DFT (PBE) gives a neutral Sb vacancy in rhombohedral Sb in R-3m (32-atom cell) an average outward displacement of the defect's nearest neighbors of -0.114 Å and a largest displacement magnitude among host-lattice atoms of 0.151 Å.
DFT (PBE) gives the V_Al^× defect (site 1 of 8) in monoclinic ordered AlP0.375As0.625 in Cm (32-atom simulation cell) an average outward displacement of the defect's nearest neighbors of -0.034 Å and a largest displacement magnitude among host-lattice atoms of 0.104 Å.
DFT (PBEsol) predicts that the Mn_Rh^× defect in orthorhombic LiMnO4Rh in Imma (28-atom simulation cell) has an average outward displacement of the defect's nearest neighbors of -0.100 Å and a largest displacement magnitude among host-lattice atoms of 0.116 Å.
DFT (LDA) predicts that the V_Ti^× defect in orthorhombic NTiZr in Pmn2_1 (24-atom simulation cell) has an average outward displacement of the defect's nearest neighbors of 0.075 Å and a largest displacement magnitude among host-lattice atoms of 0.148 Å.
PBE+D3(BJ) predicts that the V_W^× defect in 2H-tungsten diselenide in P6_3/mmc (+0.8% biaxial strain in the (0001) plane, 24-atom supercell) has an average outward displacement of the defect's nearest neighbors of -0.023 Å and a largest displacement magnitude among host-lattice atoms of 0.065 Å.
DFT (r2SCAN) gives the V_Sc^× defect (site 1 of 2) in tetragonal AsO8PSc2 in I-4m2 (36-atom simulation cell) an average outward displacement of the defect's nearest neighbors of 0.108 Å and a largest displacement magnitude among host-lattice atoms of 0.125 Å.
PBE+D3(BJ) gives the V_Sb^× defect in monoclinic BiF2N2Sb in C2/c (24-atom simulation cell) an average outward displacement of the defect's nearest neighbors of 0.345 Å and a largest displacement magnitude among host-lattice atoms of 0.846 Å.
DFT (PBE) predicts that the V_Bi^× defect (site 1 of 2) in monoclinic barium bismuthate in C2/m (30-atom simulation cell) has an average outward displacement of the defect's nearest neighbors of 0.110 Å and a largest displacement magnitude among host-lattice atoms of 0.310 Å.
DFT (PBE) gives the V_Zn^× defect in rhombohedral ordered Mg0.75Zn0.25O in R-3m (32-atom simulation cell) an average outward displacement of the defect's nearest neighbors of 0.084 Å and a largest displacement magnitude among host-lattice atoms of 0.098 Å.
DFT (PBEsol) predicts that the Se_S^× defect (site 3 of 4) in monoclinic ordered Mg0.2Zn0.8S0.8Se0.2 in Cm (30-atom simulation cell) has an average outward displacement of the defect's nearest neighbors of 0.088 Å and a largest displacement magnitude among host-lattice atoms of 0.091 Å.
DFT (PBEsol) gives the V_Sc^× defect in O3-NaO2Sc (28-atom simulation cell) an average outward displacement of the defect's nearest neighbors of 0.220 Å and a largest displacement magnitude among host-lattice atoms of 0.224 Å.
DFT (PBE) predicts that the P_In^× defect in cubic ordered Al0.25In0.75P in P-43m (32-atom simulation cell) has an average outward displacement of the defect's nearest neighbors of -0.100 Å and a largest displacement magnitude among host-lattice atoms of 0.103 Å.
DFT (PBE) predicts that the V_Ge^× defect (next to 1 Ge and 3 Si) in rhombohedral ordered Si0.5Ge0.5 in R3m (32-atom simulation cell) has an average outward displacement of the defect's nearest neighbors of -0.199 Å and a largest displacement magnitude among host-lattice atoms of 0.558 Å.
DFT (r2SCAN) predicts that the V_O^× defect in calcite-type indium borate (40-atom simulation cell) has an average outward displacement of the defect's nearest neighbors of -0.089 Å and a largest displacement magnitude among host-lattice atoms of 0.403 Å.
DFT (r2SCAN) predicts that the V_Na^× defect (site 2 of 2) in beta-sodium disulfide (32-atom simulation cell) has an average outward displacement of the defect's nearest neighbors of 0.000 Å and a largest displacement magnitude among host-lattice atoms of 0.111 Å.
DFT (PBE) predicts that the V_Pt^× defect in fluorite-type PtSn2 (24-atom simulation cell) has an average outward displacement of the defect's nearest neighbors of -0.081 Å and a largest displacement magnitude among host-lattice atoms of 0.081 Å.
DFT (PBEsol) gives the V_Cu^× defect in orthorhombic Al7Cu in Pmmm (32-atom simulation cell) an average outward displacement of the defect's nearest neighbors of -0.009 Å and a largest displacement magnitude among host-lattice atoms of 0.033 Å.
DFT (PBE) gives a neutral Al vacancy (site 2 of 5) in Al5P4As in R3m (70-atom cell) an average outward displacement of the defect's nearest neighbors of -0.205 Å and a largest displacement magnitude among host-lattice atoms of 0.303 Å.
DFT (PBEsol) predicts that the Fe_V^× defect in tetragonal FeMnV2 in P4/mmm (32-atom simulation cell) has an average outward displacement of the defect's nearest neighbors of 0.025 Å and a largest displacement magnitude among host-lattice atoms of 0.057 Å.
DFT (PBEsol) gives the V_Ti^× defect (site 3 of 3) in tetragonal ordered Ti3In0.5Al0.5C in P4/mmm (30-atom simulation cell) an average outward displacement of the defect's nearest neighbors of -0.062 Å and a largest displacement magnitude among host-lattice atoms of 0.072 Å.
DFT (r2SCAN) gives a neutral Si-on-Ti antisite (site 2 of 2) in TiSiC2 in P3m1 (32-atom cell) an average outward displacement of the defect's nearest neighbors of -0.113 Å and a largest displacement magnitude among host-lattice atoms of 0.146 Å.
DFT (r2SCAN) predicts that the Si_Mg^× defect in monoclinic B2MgSi2 in P2_1/c (30-atom simulation cell) has an average outward displacement of the defect's nearest neighbors of -0.086 Å and a largest displacement magnitude among host-lattice atoms of 0.544 Å.
DFT (PBE) gives the V_Pt^× defect (site 1 of 2) in tetragonal Al10CuPt4 in I4/mmm (30-atom simulation cell) an average outward displacement of the defect's nearest neighbors of -0.050 Å and a largest displacement magnitude among host-lattice atoms of 0.077 Å.
DFT (PBE) predicts that the V_Sb^× defect in rhombohedral InNi2O6Sb in R3 (40-atom simulation cell) (remark: not the ground state) has an average outward displacement of the defect's nearest neighbors of 0.234 Å and a largest displacement magnitude among host-lattice atoms of 0.301 Å.
DFT (PBEsol) predicts that the Ni_Al^× defect in B2 nickel monoaluminide in Pm-3m (32-atom simulation cell) has an average outward displacement of the defect's nearest neighbors of 0.014 Å and a largest displacement magnitude among host-lattice atoms of 0.057 Å.
DFT (r2SCAN) gives the V_N^× defect (site 4 of 4) in monoclinic Ge2N4Si in Cc (28-atom simulation cell) an average outward displacement of the defect's nearest neighbors of -0.115 Å and a largest displacement magnitude among host-lattice atoms of 0.208 Å.
PBE+D3(BJ) gives a neutral Zr vacancy in ZrMoS4 in Pmma (24-atom cell) an average outward displacement of the defect's nearest neighbors of -0.118 Å and a largest displacement magnitude among host-lattice atoms of 0.604 Å.
DFT (PBE) predicts that a neutral Se vacancy (next to 1 Cu and 3 Ir) in FeCuIr4Se8 in F-43m (28-atom cell) (remark: not the ground state) has an average outward displacement of the defect's nearest neighbors of 0.151 Å and a largest displacement magnitude among host-lattice atoms of 0.525 Å.
DFT (PBE) predicts that a neutral Al vacancy in Ga2AlPSb2 in P3m1 (24-atom cell) has an average outward displacement of the defect's nearest neighbors of -0.265 Å and a largest displacement magnitude among host-lattice atoms of 0.287 Å.
DFT (r2SCAN) predicts that the V_Zn^× defect (4-fold site) in hexagonal Ni3O8Zn2 in P6_3mc (26-atom simulation cell) has an average outward displacement of the defect's nearest neighbors of 0.021 Å and a largest displacement magnitude among host-lattice atoms of 0.032 Å.
rev-vdW-DF2 gives the Se_Mo^× defect (next to 3 S and 3 Te) in trigonal ordered MoSSe0.5Te0.5 in P3m1 (24-atom simulation cell) an average outward displacement of the defect's nearest neighbors of 0.154 Å and a largest displacement magnitude among host-lattice atoms of 0.224 Å.
DFT (PBEsol) predicts that the V_Hf^× defect in tetragonal ordered Hf0.5Zr0.5O2 in P-4m2 (24-atom simulation cell) has an average outward displacement of the defect's nearest neighbors of 0.068 Å and a largest displacement magnitude among host-lattice atoms of 0.237 Å.